Formula; Symmetry; Functional; Remark; ΔH_mix relative to CdSn2ZnO4 (Pm) and CdGe2ZnO4 (Pm) [meV/atom]
CdSnGeZnO4; Pm; DFT-PBEsol; doubtful: the cell and its end members may not have kept one structure; 24.21